Computed values

According to r2SCAN+rVV10, MgAuSb [#216] has a magnetic moment of 0.0 μB/atom.
At the r2SCAN+U level, KRuO$_3$ [#221] shows a shear modulus of 97 GPa and a Young's modulus of 235 GPa.
At the an independent-particle absorption spectrum (r2SCAN+rVV10, shifted to HSE06's gap) level, Ba(IO3)2 [C2/c] (gap: HSE06, wavelength: 589, thickness: 500) shows a computed height of the onset of absorption above the band gap of 0.11 eV, a refractive index at 589 nm of 1.95 and a birefringence at 589 nm of 0.141.
At the r²SCAN level, CsCl-type ruthenium monosilicide [#221] shows a formation energy of -0.7 eV/atom. Experimentally, RuSi (phase not stated) has a formation enthalpy of -15.9 kcal/mol (298 K).
At the r²SCAN level, Ni$_3$Be$_2$Si [#164] shows a computed band gap of 0.0 eV.
At the HSE level, Hf$_4$TiSn$_3$O$_{16}$ [#71] shows a computed band gap of 3.8 eV.
At the r2SCAN+rVV10 level, Sc$_2$SbTe [#51] shows a bulk modulus of 72 GPa.
At the r²SCAN level, NiBeSi [#129] shows a formation energy of -0.2 eV/atom.